DFT results

formula; symmetry; system; method; remark; result
Pb5ZnSe6; C2/m; +1% uniaxial strain along [001]; vdW-DF2; -; orientationally averaged effective hole mass (harmonic average) 0.326 m₀
Pb3P2O8; C2/m; -; r2SCAN+rVV10; doubtful; orientationally averaged effective hole mass (harmonic average) 1.696 m₀
chalcopyrite AgGaS2; -; under biaxial strain of +3.6% in the (100) plane; SCAN; -; "orientationally averaged effective hole mass (harmonic average) 0.495 m₀; median photon energy of the optical transitions 5.839 eV; energy difference ΔE with respect to the unstrained lattice 11.19 meV atom⁻¹; direction-averaged in-plane stress σip (positive for tension) 2.322 GPa"
C9H5N; P-1; pressurized to 1.5 GPa; r2SCAN+rVV10; -; orientationally averaged effective hole mass (harmonic average) 3.141 m₀
C10H8ClNO2S; P-1; -; HISS; doubtful; orientationally averaged effective hole mass (harmonic average) 5.791 m₀
LaPtSbO6; P-31c; -; r²SCAN; doubtful; orientationally averaged effective hole mass (harmonic average) 2.832 m₀
RbKTe5; Cm; -; N12; doubtful: the gap is so narrow that the bands may be inverted; orientationally averaged effective hole mass (harmonic average) 0.364 m₀
SrAuTeF; P4/nmm; -; r²SCAN; -; orientationally averaged effective hole mass (harmonic average) 0.447 m₀
ZnSb2O6; C2/m; at 5 GPa; PBEsol; -; orientationally averaged effective hole mass (harmonic average) 1.294 m₀
SnBrI; Pnma; -; r2SCAN+rVV10; doubtful; orientationally averaged effective hole mass (harmonic average) 0.583 m₀
Mg2CdBr6; C2/m; -; r2SCAN+D3(BJ); doubtful; orientationally averaged effective hole mass (harmonic average) 2.544 m₀
Au2CdSiS2Se2; C2; -; mTASK; -; orientationally averaged effective hole mass (harmonic average) 0.742 m₀